Q: What does rev-vdW-DF2 give for NiCl adsorbed on Ni-terminated δ-Ni2Si(100) (axes b < a < c) precovered with 22.9 Ni per nm² (slab cell with a surface area of 1.05 nm²)?
A: The q_Bader(ads) is -0.29 e, the adsorbate-induced work function change is 0.17 eV and the highest adsorbate normal-mode frequency (harmonic approximation) is 311 cm-1.

Task: estimate the rev-vdW-DF2 on r2SCAN+rVV10 geometries result for one N2 molecule in Ga2O3 (amorphous) (at one cell's bottleneck, in a ring of 5 Ga and 5 O atoms, centred 1.44 Å from the nearest atom of the undisturbed glass, closest contact N to Ga 2.26 Å) (remark: not checked against measurements; a learned potential made the glass; bonds of the glass change; for the intact gas, which may also react with the glass; a lower path may be missing).
Answer: bottleneck energy of the easiest permeation path through the glass, relative to the permeant in vacuum 4.18 eV and diffusion barrier (highest point on the lowest-barrier path through the glass, relative to the lowest-energy site) 3.00 eV

Q: What does r2SCAN+rVV10 give for the reaction Hf* + 4 F* + Zn(C2H5)2(g) → Hf vacancy + HfF3(C2H5)(g) + ZnF(C2H5)(g) at a top Hf atom (originally bonded to 6 F; already out on the surface, 6.3 Å from its lattice site) on fluorinated monoclinic HfO2(-111), with 18.3 F per nm² (in a rebuilt form of the surface, 1.31 nm² cell) (remark: this method missed its lab check on which materials etch; the surface has many rebuilt forms, and lower ones may exist; the surface is metastable, as it has a lower form)?
A: The ΔE_overall per atom removed is 3.62 eV.

Task: estimate the DFT (r2SCAN) result for an O atom (bonded to 2 Ga and 1 Zn; 2.92 Å from the defect) at interstitial H (charge -1; as a hydroxyl; nearest metals Zn at 2.5 Å, Ga at 2.5 Å, Ga at 2.5 Å, Ga at 2.6 Å and Ga at 2.8 Å) in amorphous Ga-Zn oxide (Ga:Zn = 5:1) (remark: such values missed their lab check; a learned potential made the glass; metals trap two of the electrons; includes a lasting rearrangement of the glass).
Answer: ¹⁷O C_Q 5.13 MHz and EFG tensor asymmetry 0.33

Task: estimate the DFT (r2SCAN) result for a free-standing 1.07 nm thick (100) film of Cu (Fm-3m) (6 atomic layers, with 7.8 N atoms/nm² adsorbed in an ordered layer on the top face) (remark: this method missed its lab check on elements' work functions; the adsorbed layer is unstable against desorbing as molecules).
Answer: mean work function φ (upper and lower surfaces) 4.65 eV

Task: estimate the optB88-vdW//rev-vdW-DF2 result for CH3CCH* on Si/Ti-terminated Ti5Si3(0001) (remark: the same calculation in rev-vdW-DF2 missed its lab check; the program warned about an electronic state).
Answer: Ead (negative = bound) -4.18 eV and ΔE_form (ref. CH4(g) and H2(g)) 0.59 eV

Task: estimate the DFT (r2SCAN) result for InAlP2 (P-4m2) with Mg on 6.25% of the Al sites (6.8×10²⁰ cm⁻³) (ordered alloy, periodic array of neutral dopants, at the undoped r2SCAN lattice, site symmetry -42m) (remark: not checked against measurements).
Answer: mean NN distance dNN of Mg 2.508 Å, distance of Mg from the ideal lattice position 0.00 Å and ⟨dNN⟩ of the replaced atom in the pure host 2.389 Å

Task: estimate the HSE06-D3(BJ) result for the band of the bend of CH bonded to two C and Ru (mixed with the C-C stretch of CH bonded to two C and Ru; the 3rd highest in wavenumber of 4 such; 2 modes per cell) at the reacting site after the step N-H* + RuCp2 → N-Ru(C5H5)* + CpH on β-Si3N4(0001) surface terminated with 6.0 NH2 and 6.0 NH per nm² (1.5 nm² per periodic cell) (remark: such values missed their lab check in r2SCAN+rVV10; the product may have lower forms).
Answer: harmonic band position averaged over modes with intensities as weights 1020 cm-1

Q: What does rev-vdW-DF2 give for gaseous Mg(C2H12B2N)2(thf) (C2H12B2N has SMILES [BH3-][N+]([BH3-])(C)C) (from the crystal with space group Cc, 2 formula units per primitive cell)?
A: The lowest harmonic frequency is 35 cm-1.

Task: estimate the r2SCAN ΔSCF on r2SCAN+rVV10 geometries result for a C atom (in C12H35HfN4; bonded to 3 H and C; one of 4 alike) of reacted Hf(NEtMe)4 (turned into C12H35HfN4 (with H3 from the slab, on O)) on fully oxygen-covered TiN(111), with the O adatoms extending the N sublattice and a third of them carrying H (adsorption density 0.62 nm⁻²) (remark: its lab check passed, but had no case like this; an idealized termination; other products may be lower; the hole is probably overscreened in this small cell).
Answer: C 1s binding energy (referenced to the Fermi level, calibrated to one measured line) 286.46 eV

Q: What does ωB97X-D3(BJ) give for gaseous Fe(C6H6)(C4H6) (name: (benzene)(butadiene)iron)?
A: The zero-point vibrational energy (ZPVE) is 5.268 eV.

Q: What does r2SCAN with a full core hole give for an O atom (neighbours Ga at 1.91 Å (which has 3 O), Ga at 1.98 Å (5 O), Zn at 2.03 Å (4 O), In at 2.29 Å (6 O); 2.97 Å from the defect) at an O vacancy (charge 0; the missing O was bonded to 1 In, 1 Ga and 1 Zn; nearest metals Ga at 1.6 Å, In at 1.6 Å, Zn at 2.0 Å, In at 3.3 Å and Zn at 3.4 Å) in amorphous multicomponent oxide with In, Ga and Zn cations in a mole ratio of 2:1:2 (broadening = 1 eV, energy calibrated to expt. ZnO peak) (remark: such values missed their lab check; a learned potential made the glass)?
A: The O K-edge XANES onset energy at σ = 0.25 Mb is 532.10 eV, the intensity-weighted mean energy of the O K-edge absorption (528–548 eV) is 538.95 eV, the O K-edge XANES peak energy (peak 1 of 2) is 533.8 eV and the energy position of oxygen K-edge XANES peak 2 of 2 is 540.5 eV.

Task: estimate the HSE06 on r2SCAN geometries result for 4H-SiC (P63mc) doped with cadmium to 3.0×10²¹ cm⁻³ (6.25% of the silicon sites) (ordered array of neutral impurities on hexagonal (h) sites, 4 nearest-neighbor C, pure host's r2SCAN lattice, local symmetry 3m, spin-orbit coupling neglected) (remark: not checked against measurements; another form is close in energy, and other methods may prefer it; the conduction band edge is ill-defined).
Answer: shift upon doping of the lowest component of the split minority-spin CBM -0.007 eV, spectral weight w of the lowest-lying sublevel of the minority-spin conduction-band edge 21 %, ΔE_CBM (doped − undoped, 2nd-lowest sublevel, minority spin) 0.190 eV, minority-spin spectral weight of the second-lowest CBM sublevel 24 %, minority-spin shift of the third-lowest conduction-band-edge sublevel upon doping 0.559 eV and percentage spectral weight of the third-lowest split CBM level, minority-spin channel 33 %

Q: What does r2SCAN + transition-state theory with a kT/h prefactor give for a Ge dangling bond backed by two O and one Ge near the GeO2/Ge(001) interface (model 2) (1.1 Å into the amorphous GeO2 from interface 1, total charge 0, reaction: Ge-H + HF → Ge-F + H2) (remark: one path at one site in one model; not checked against measurements)?
A: The lg(kf/s⁻¹), ZPE-corrected, at 125 °C is -5.3, the lg(kf/s⁻¹), ZPE-corrected, at 400 °C is 2.4, the log10(k_reverse [s⁻¹]) at 125 °C, incl. ZPE is -2.2 and the log10(k_reverse [s⁻¹]) at 400 °C, incl. ZPE is 4.2.

Q: What does r2SCAN ΔSCF on HSE06 geometries give for an O atom (bonded to 2 Si at 1.59 to 1.74 Å with an angle of 128°; 2.2 Å from the defect's centre; 4.0 Å into the amorphous SiO2 from the interface) at interstitial H (charge -1; 3.5 Å into the amorphous SiO2 from the interface) in a stack of nitrided SiO2 on 4H-SiC(11-20) (remark: atoms' shifts narrowly missed their lab check; one small model of the interface)?
A: The O 1s core-level shift with respect to the mean binding energy in the interior of a-SiO2 without the defect is -2.31 eV.

Q: What does DFT (r2SCAN) give for a Zn atom (with a share of the trapped electrons; neighbours O at 1.97, 2.04 and 2.36 Å; nearest metal Zn at 2.51 Å; 1.59 Å from the defect) at an O vacancy with one H 2.2 Å away (charge -1; as H on metal; the missing O was bonded to 1 In and 3 Zn; the metals nearest to the vacant site are Zn at 1.6 Å, In at 1.9 Å, Zn at 2.1 Å, Zn at 2.2 Å and Zn at 3.2 Å) in non-crystalline In-Zn oxide of metal composition In:Zn = 1:3 (remark: a learned potential made the glass; the structure isn't a minimum in HSE06; it may ionize in a larger cell; metals trap two of the electrons, and in HSE06 such forms are almost never as stable as charge +1)?
A: The sphere-projected s population difference for the same atom (defective minus defect-free) is 0.05.

Task: estimate the transition-state theory on PBEsol with r2SCAN+rVV10's prefactor result for a single Fe adatom at a densely packed step edge of Pt(100) (remark: the same calculation in r2SCAN+rVV10 missed its lab check on barriers; the prefactor is assumed, and may be tenfold off).
Answer: push-out rate per path for descending the step at 25 °C 0.022 s⁻¹, push-out rate per path for descending the step at 100 °C 17 s⁻¹, push-out rate per path for descending the step at 250 °C 33000 s⁻¹ and push-out rate per path for descending the step at 400 °C 2.2e+06 s⁻¹

Task: estimate the transition-state theory on rev-vdW-DF2 with r2SCAN+rVV10's prefactor result for a S adatom on bare ZrN(100) (remark: the same calculation in r2SCAN+rVV10 missed its lab check on barriers; the program warned about an electronic state).
Answer: site-to-site jump frequency per path along the easiest direction at 25 °C 1.3e+09 s⁻¹, site-to-site jump frequency per path along the easiest direction at 100 °C 6.9e+09 s⁻¹, site-to-site jump frequency per path along the easiest direction at 250 °C 4.8e+10 s⁻¹ and site-to-site jump frequency per path along the easiest direction at 400 °C 1.4e+11 s⁻¹

Q: What does r2SCAN with semicore states give for an O atom (bonded to 2 In and 1 Zn at 1.99 to 2.08 Å) in amorphous multicomponent oxide with In, Ga and Zn cations in a mole ratio of 10:1:1 (defect-free, melt-quenched sample 5) (remark: such values missed their lab check; a learned potential made the glass)?
A: The ¹⁷O C_Q is 4.74 MHz.

Q: What does rev-vdW-DF2 give for the reaction AlH3Br* + ZrBr3* → ZrHBr3* + AlH2Br* on Al-terminated D023-ZrAl3(110)?
A: The transition-state Al–H bond length for the bond being broken is 2.21 Å, the H-Zr bond length in the transition state (forming bond) is 3.04 Å, the transition-state imaginary-mode wavenumber with immobile slab atoms, sign dropped is 486 cm-1, the net charge on the adsorbate at the saddle point (Bader partitioning) is -2.19 e and the zero-point energy correction to the forward activation energy is -0.04 eV.

Q: What does hybrid DFT (HSE06) give for Y replacing Zr in zirconium silicate (ZrSiO4) (No. 141) (charge +1, spin 1, about C1 symmetry, nucleus: Si with 4 O at 1.60 to 1.66 Å, 3.54 Å from the atom with the most spin) (remark: the isotropic part lacks core polarization)?
A: The ²⁹Si Fermi contact term is 11.7 MHz and the anisotropic ²⁹Si hyperfine constant b (A∥ = a + 2b) is -0.52 MHz.

Q: What does TASK give for interstitial H near the interface of pseudomorphic Si on Si0.75Ge0.25(001) (interface 1, 4.1 Å deep in Si, 2 bonded Si neighbours when charged +1, 1 when charged -1) (remark: one site in one model; a metastable level in HSE06; the same calculation in HSE06 missed its lab check)?
A: The thermodynamic charge-state transition energy (+1/0) from the valence band top of Si0.75Ge0.25 is 0.52 eV and the thermodynamic charge-state transition energy (0/-1) from the valence band top of Si0.75Ge0.25 is 0.42 eV.

Task: estimate the hybrid DFT (HSE06) result for P on Si's site with added H near the interface of SiO2 on Si(001) (7.8 Å into the Si from interface 1) (remark: one site in one model; the passivant doesn't stay bonded at the defect; this method missed its lab check).
Answer: trap energy ET − EV for the +2/0 transition, referenced to the Si valence band 0.25 eV

Q: What does DFT (r2SCAN) give for an O atom (bonded to 4 In; 3.49 Å from the defect) at interstitial H (charge -1; as a hydroxyl; nearest metals In at 2.5 Å, In at 2.6 Å, In at 2.7 Å, Ga at 2.8 Å and Ga at 3.1 Å) in non-crystalline In-Ga oxide of metal composition In:Ga = 2:1 (remark: such values missed their lab check; a learned potential made the glass; metals trap two of the electrons, and in HSE06 such forms are almost never as stable as charge +1; includes a lasting rearrangement of the glass)?
A: The ¹⁷O C_Q is -2.30 MHz and the EFG tensor asymmetry is 0.69.

Q: What does r2SCAN-D4//ωB97X-D3(BJ) give for the gas-phase ligand-exchange reaction RhH(CO)4 + In(CH3)3 → Rh(CH3)(CO)4 + InH(CH3)2 (remark: not checked against measurements)?
A: The ΔH_rxn at 298 K is 46.6 kJ/mol.

Task: estimate the r2SCAN with semicore states result for an In atom (bonded to 6 O at 2.11 to 2.53 Å) in amorphous In-Ga-Zn oxide (In:Ga:Zn = 3:2:1) (defect-free, quenched sample 4) (remark: such values missed their lab check, which had only other elements; a learned potential made the glass).
Answer: ¹¹⁵In quadrupole coupling C_Q (eQV_zz/h) 206 MHz

Q: What does r2SCAN with semicore states give for the 102 O atoms in amorphous multicomponent oxide with In, Ga and Zn cations in a mole ratio of 1:4:1 (defect-free, melt-quenched sample 4) (remark: such values missed their lab check; a learned potential made the glass)?
A: The site-averaged absolute value of C_Q for ¹⁷O (all O sites) is 4.45 MHz, the mean abs(C_Q) of ¹⁷O (75 sites, O–metal CN = 3) is 5.04 MHz and the mean abs(C_Q) of ¹⁷O (26 sites, O–metal CN = 4) is 2.83 MHz.

Task: estimate the HISS result for O vacancy in the vicinity of the a-In2O3/a-HfO2 interface (distance from interface 1 into the amorphous HfO2: 2.0 Å) (remark: one site in one model; one charge is only metastable; includes a wider rearrangement of the stack; a lower structure may be missing; the same calculation in HSE06 missed its lab check).
Answer: ε(+2/0) − E_VBM, a-In2O3 4.00 eV

Q: What does r2SCAN molecular dynamics give for one impact of a neutral 25 eV Kr atom on clean Si(100)-p(2×2) (buckled dimers) + 10.2 Cl/nm² (θi = 0°, b = 1.55 Å from Cl at −0.7 Å and 1.81 Å from Cl at −1.9 Å relative to the top, T_slab = 0 K, depth positive below the host's top atom and negative above) (remark: one trajectory, not a mean)?
A: The potential energy gained by the system at time 47.2 fs is 4.59 eV, the potential energy gained by the system at time 58.9 fs is 6.61 eV, the potential energy gained by the system at time 126.6 fs is 15.10 eV, the potential energy gained by the system at time 258.6 fs is 13.82 eV, the potential energy gained by the system at time 393.6 fs is 11.93 eV and the potential energy gained by the system at time 516.6 fs is 8.61 eV.

Q: What does hybrid DFT (HSE06) give for Re replacing Ti in rutile titanium dioxide (No. 136) (charge 0, spin 3/2, about D2h symmetry, nucleus: O with 3 Ti at 1.92 to 2.00 Å, 4.62 Å from the atom with the most spin, mean of 4 alike)?
A: The ¹⁷O principal hyperfine coupling constant (smallest in magnitude) is 0.03 MHz, the ¹⁷O A-tensor eigenvalue of intermediate magnitude is -0.06 MHz, the largest-magnitude principal value of the ¹⁷O hyperfine tensor is -0.51 MHz and the core spin-polarisation contribution to A_iso(¹⁷O) is 0.04 MHz.

Task: estimate the hybrid DFT (HSE06) result for antisite B on the N sublattice in c-boron nitride (charge -1, spin 1/2, about C3v symmetry, nucleus: B with 4 B at 1.60 to 1.73 Å, part of the defect and with the most spin).
Answer: ¹¹B quadrupolar coupling constant CQ 3.75 MHz, asymmetry parameter of the electric-field-gradient (EFG) tensor 0.00, net spin within the atom's Voronoi cell 0.347 electrons, local s-channel spin population (PAW-sphere projection) 0.011 electrons and spin-up minus spin-down p occupation in the atom's PAW sphere 0.257 electrons

Task: estimate the HISS + one-dimensional multiphonon theory with HSE06 coupling result for antisite Si on the C sublattice in zinc-blende silicon carbide (N↑ − N↓ equivalent to 1 μB at q = +1 and 0 μB at q = 0) (remark: from an extrapolated curve; such values missed their lab check badly, and real capture can be far faster).
Answer: σp(T = 300 K) for direct multiphonon capture of a hole at a defect of charge 0 2.1e-14 cm²